DFT results

According to BEEF-vdW, a neutral Ta-on-Mo antisite (site 2 of 4) in TaMo3 in P4/mmm (32-atom cell) has a density of states within about 0.4 eV of the Fermi level of 0.526 states/eV per atom.
At the r²SCAN50 level, Y6RuI10 in P-1 (remark: doubtful) shows a calculated widest gap near the Fermi level of 2.759 eV.